crystal, symmetry, functional, average phonon-limited current spin polarization [%], maximum current spin polarization in any direction (electron–phonon scattering only) [%], magnitude of the mean phonon-limited current spin polarization [%], phonon contribution to the resistivity at T = 300 K along the best-conducting axis [μΩ cm]
Al4 Fe7 Ga1, #164, PBEsol, 76, 83, 76, 19.11
MnFe2Co3, P4/mmm, PBEsol, 78, 84, 78, 6.52
Co4 Sm1 Y1, #216, PBEsol, 56, 56, 56, 49.69
Co3 Ge2 Mn1, #164, PBEsol, 94, 95, 94, 17.93
Fe1 Pt2, #139, PBEsol, 67, 84, 67, 3.85
Fe3Zn5, Cmmm, PBEsol, 72, 83, 72, 6.57
Fe13 Pt3, #38, PBEsol, 93, 95, 93, 7.94
Au5 Mn2 Pd5, #12, PBEsol, 70, 80, 70, 3.37
Fe8 Ni1, #139, PBEsol, 76, 76, 76, 9.14
YFe3, R-3m, PBEsol, 9, 10, 9, 43.57
Fe4 Ni3, #2, PBEsol, 91, 92, 91, 4.33
B2 Fe3, #127, PBEsol, 29, 30, 29, 34.02
Co5Ni7, Cmmm, PBEsol, 93, 96, 93, 1.95
Fe1 Ge3 Mn2, #65, PBEsol, 65, 81, 65, 4.98
quaternary Heusler MnCoNiSn, F-43m, PBEsol, 90, 90, 90, 8.50
B2 Fe5, #65, PBEsol, 52, 62, 52, 14.91